{"formula": "PdCaP", "sg": "Pmc2_1, no. 26", "xc": "DFT-r2SCAN", "volume-normalised absorption cross-section of a small spherical particle in water over 400–700 nm [μm²/μm³]": 13, "volume-normalised absorption cross-section of a small spherical particle in water over 700–1350 nm [μm²/μm³]": 2.3}